When neutral antisite Ti on the Pb sublattice (Ti_Pb) (site 2 of 3) in trigonal Pb3Zr2TiO9 [P3m1] (30-atom supercell) is calculated with TPSSh, the calculated maximum gap around the Fermi energy is 1.864 eV, the calculated E_LUMO − E_HOMO is 0.000 eV, the total spin magnetic moment of the cell is 2 μB and the largest on-site spin moment is 1.214 μB.
We ran rev-vdW-DF2 on a 2D sheet of monoclinic ZrSnSe4 [P2/c] (layer number N = 1) and found that its ΔHf is -0.72 eV per atom.
When a (001) slab of monoclinic Ru4Ni3 [C2/m] (15.2-Å-thick slab) is calculated with r2SCAN meta-GGA, the ⟨dNN⟩ is 2.526 Å, the distance between the top and bottom atomic planes of the slab is 14.02 Å and the smallest interatomic separation is 2.503 Å.
We ran HSE06 hybrid DFT on monoclinic PtAu3In2 [C2/m] and found that its average DOS within approximately ±0.4 eV of the Fermi level is 0.278 states/eV per atom.